crystal	space group	method	mean atomic volume at T = 300 K from the PBEsol functional with lattice vibrations [Å^3/atom]
PaB$_{2}$	P6/mmm, hexagonal	PBEsol, at 300 K with vibrations	11.77